With LAK on r2SCAN geometries, we obtain for an In atom (bonded to 5 O at 2.05 to 2.30 Å) in non-crystalline InGaZnO4 formed by cooling at 3 kelvin per picosecond (pristine, quenched model 8) (remark: such values missed their lab check, which had only other elements; a learned potential made the glass; the sign means little, as η is near 1) a ¹¹⁵In nuclear quadrupole coupling constant (C_Q) of -299 MHz.

Calculations on an In atom (bonded to 5 O; 3.85 Å from the defect) at interstitial H (charge +1; as a hydroxyl; nearest metals In at 2.4 Å, In at 2.5 Å, Ga at 2.6 Å, In at 2.8 Å and In at 3.0 Å) in amorphous In-Ga-Zn oxide (In:Ga:Zn = 2:1:1) with LAK on r2SCAN geometries (remark: such values missed their lab check, which had only other elements; a learned potential made the glass) yield a ¹¹⁵In nuclear quadrupole coupling constant (C_Q) of 260 MHz.